DFT-HSE06 run on Hf_Zn-H complex near the a-HfO2/a-InGaZn4O7 interface, 2.1 Å into the amorphous InGaZn4O7 from interface 1 (remark: one site in one model; binding against interstitial H probably comes from the glass's unlike sites, not an attraction; not checked against measurements) finished: H binding energy relative to interstitial H 5.8 Å into a-InGaZn4O7, positive if bound, E_F at midgap of a-InGaZn4O7 = 0.58 eV